Q: What does r2SCAN give for Cu3NaK4F12 (Im-3m, #229)?
A: The electric field gradient V_zz at K is -0.24 ×10²¹ V/m², the EFG asymmetry parameter η at the K site is 0.93, the size of the K NMR quadrupolar coupling C_Q is 0.344 MHz, the highest K NQR frequency is 0.195 MHz, the electric field gradient V_zz at Na is -0.55 ×10²¹ V/m² and the EFG asymmetry parameter η at the Na site is 0.00.

Task: estimate the r2SCAN result for PdMnSrAs2 (I-4m2, #119).
Answer: electric field gradient V_zz at Sr -0.66 ×10²¹ V/m², EFG asymmetry parameter η at the Sr site 0.00, size of the Sr NMR quadrupolar coupling C_Q 4.84 MHz, highest Sr NQR frequency 0.806 MHz, electric field gradient V_zz at Mn -1.74 ×10²¹ V/m² and EFG asymmetry parameter η at the Mn site 0.97

Task: estimate the r2SCAN result for ScGdSi (I4/mmm, #139).
Answer: electric field gradient V_zz at Gd -4.34 ×10²¹ V/m², EFG asymmetry parameter η at the Gd site 0.00, size of the Gd NMR quadrupolar coupling C_Q 133 MHz, highest Gd NQR frequency 66.6 MHz, electric field gradient V_zz at Sc 2.11 ×10²¹ V/m² and EFG asymmetry parameter η at the Sc site 0.91

Q: What does r2SCAN give for Ga3Ir4ScY2 (P-4m2, #115)?
A: The electric field gradient V_zz at Y is 1.19 ×10²¹ V/m², the EFG asymmetry parameter η at the Y site is 0.39, the electric field gradient V_zz at Sc is 1.13 ×10²¹ V/m², the EFG asymmetry parameter η at the Sc site is 0.00, the size of the Sc NMR quadrupolar coupling C_Q is 6.00 MHz and the highest Sc NQR frequency is 1.29 MHz.